Calculated properties

amorphous InGaZnO4 with a surface OH density of 6.9 nm⁻², band of the O-H stretch of weakly hydrogen-bonded OH bonded to In and Zn (one mode per cell) at the reacting site after the step O-H* + O-SiH2(NEt2)* → (O)2SiH2* + HNEt2 (earlier: SiH2(NEt2)2 binds at O-H and loses NEt2 as HNEt2), supercell cross-section 1.2 nm² / r2SCAN+rVV10 (remark: such values missed their lab check in r2SCAN+rVV10; one small patch, and a learned potential made the glass; the product may have lower forms) / vibrational frequency in the harmonic approximation 3718 cm⁻¹ / harmonic frequency of the deuterated isotopologue (D replacing H) 2708 cm⁻¹
clean GaAs(110), C atom (bonded to 3 H and Pt; C-Pt 2.03 Å) of intact adsorbed Pt(MeCp)Me3, θ = 0.74 nm⁻² / r2SCAN ΔSCF on r2SCAN+rVV10 geometries (remark: not checked against measurements; partly dissociated, with a bond stretched by over 18%; less sure, as electrons probably drifted into a level that the hole pulls down) / core-level C 1s binding-energy shift (relative to C bonded to 3 H and Pt in gaseous Pt(MeCp)Me3) 0.29 eV / final-state (screening) part of the C 1s shift (relative to C bonded to 3 H and Pt in gaseous Pt(MeCp)Me3) -1.45 eV